Simulation summary

A neutral missing molybdenum atom (VMo) in Al3Ru4Mo (space group P4/mmm, no. 123) (32-atom supercell) was studied in optB88-vdW, where its D(E) averaged from about 0.4 eV below to about 0.4 eV above E_F equals 0.652 states/eV per atom.